Calculated properties

Calculations on a nearest-neighbor C_O–C_O pair in ferroelectric orthorhombic HfO2 (lowest-energy configuration for each charge state) with hybrid DFT (HSE06) (remark: not checked against measurements) yield a transition level above valence band (+1/0) of 3.47 eV, a pressure coefficient of the transition level's height above the valence band (+1/0) of -4 meV/GPa and a pressure coefficient of the transition level's depth below the conduction band (+1/0) of 13 meV/GPa.
With hybrid DFT (HSE06), we obtain for a Pt_Si center in 4H-SiC [P6_3mc] (lowest-energy configuration for each charge state) (remark: the spin is unsure; not checked against measurements) a transition level above valence band (0/-1) of 1.75 eV, a pressure coefficient of the transition level's height above the valence band (0/-1) of 6 meV/GPa and a pressure coefficient of the transition level's depth below the conduction band (0/-1) of -4 meV/GPa.